First-principles data

According to HSE06 ΔSCF, a Si atom (bonded to 3 Si at 2.35 to 2.50 Å; 2.1 Å from the defect's centre; 3.7 Å into the Si from the interface) at a Si vacancy (charge 0; 4.8 Å into the Si from the interface) in a stack of SiO2-covered Si(001) (model #3) (remark: atoms' shifts narrowly missed their lab check; one small model of the interface; the frozen core made Si's shifts 12% too large in test molecules) has a core-level Si 2p binding-energy shift (relative to the same atom without the defect) of 0.19 eV.
At the transition-state theory on HSE06-D3(BJ)//r2SCAN+rVV10 level, butanethiol adsorbed on a-Si3N4 surface bearing 4.3 NH2 groups and 4.3 NH groups per nm² (1.16 nm² supercell) (remark: not checked against measurements; one patch of a glass that a learned potential made; the slab has a lower form) shows a Arrhenius activation energy of molecular desorption (250 °C) of 0.78 eV, a log10 of the rate constant of molecular desorption in s⁻¹ (150 °C) of 8.0, a log10 of the rate constant of molecular desorption in s⁻¹ (250 °C) of 9.8, a log10 of the rate constant of molecular desorption in s⁻¹ (350 °C) of 11.0 and a log10 of the rate constant of molecular desorption in s⁻¹ (450 °C) of 11.9.